Formula	Symmetry	Theory	Total magnetic moment per atom [Bohr magnetons per atom]
Pb3HgBr6	P21/m	DFT (r2SCAN)	0.0
CoVF8	C2/c	r²SCAN+U	0.0
Mg5TeO6(TeO3)2	P1	r²SCAN+rVV10	0.0
BaSrZr2O6	Cmmm	DFT (r2SCAN)	0.0
CoS	R-3m	DFT (r2SCAN)	0.0
CsKSnI6	R3	r²SCAN+rVV10	0.0
Li2FeO4	I-42d	r²SCAN+U	0.0
Zn2Mo3O8	R3m	DFT (r2SCAN)	0.0
RbPbF3	R3c	hybrid DFT (HSE06)	0.0
RhTeCl	P63mc	r²SCAN+rVV10	0.0
La2Au6Sb3	R-3m	DFT (r2SCAN)	0.0
TcIrAl2	Fm-3m	DFT (r2SCAN)	0.0